Task: estimate the LDA result for a sheet of ZrMo2Se4Te2 (Cm) (2 layers) (remark: doubtful).
Answer: work function 5.21 eV

Q: What does HSE06 give for the (010) surface plane of Pt1 Se1 Te1 (P2_1/m, No. 11) (film thickness 9.8 Å)?
A: The work function is 5.07 eV.

Q: What does HSE06 give for the (110) surface plane of In4 Sc5 Zr1 (P4/mmm, No. 123) (film thickness 4.6 Å)?
A: The work function is 3.68 eV.

Q: What does r²SCAN+SOC give for the (110) surface plane of Ag1 Ba5 (P4/mmm, No. 123) (film thickness 8.8 Å)?
A: The work function is 2.29 eV.

Task: estimate the PBEsol result for the (11-20) surface plane of Bi1 Te1 Y2 (R-3m, No. 166) (film thickness 4.4 Å).
Answer: work function 3.41 eV

Task: estimate the WC result for the (100) surface plane of Rh8 V1 (I4/mmm, No. 139) (film thickness 8.0 Å).
Answer: work function 4.25 eV

Task: estimate the r²SCAN+SOC result for the (110) surface plane of Ba5 Ga1 Mg4 (P4/mmm, No. 123) (film thickness 8.8 Å).
Answer: work function 2.55 eV

Q: What does r²SCAN+rVV10 give for a 2D form of F6 In1 Pt1 (C2/m, No. 12) (thickness of 2 layers)?
A: The work function is 6.40 eV.

Q: What does HSEsol give for the (101) surface of AgCu9 (P4/mmm) (7.7 Å film)?
A: The work function is 4.37 eV.

Q: What does PBEsol give for the (110) surface plane of Ge1 La1 Rh1 (I4_1md, No. 109) (film thickness 12.2 Å)?
A: The work function is 3.49 eV.

Task: estimate the r2SCAN result for the (110) surface of La5AgIn4 (P4/mmm) (5.2 Å film).
Answer: work function 2.74 eV

Q: What does GAM give for a (10-10)-cut slab of Al1 Co3 Sc2 (thickness ≈ 9 Å, indices referred to the ordered cell, Ir substituted for the outermost Co) (remark: doubtful)?
A: The work function is 3.64 eV.

Q: What does vdW-DF-C09 give for the (110) surface plane of La4 Pd2 Sn5 (C2/m, No. 12) (film thickness 12.9 Å)?
A: The work function is 3.58 eV.

Task: estimate the HSE06 result for the (100) surface of MgLaPd2Al (P4/nmm) (8.5 Å film).
Answer: work function 3.60 eV

Task: estimate the PBEsol result for the (100) surface plane of Cr1 Hf2 N4 Ti1 (I-4m2, No. 119) (film thickness 6.6 Å).
Answer: work function 2.86 eV

Task: estimate the N12 result for the (10-10) surface of Sc4IrCu2Zn (R-3m) (4.0 Å film).
Answer: work function 2.86 eV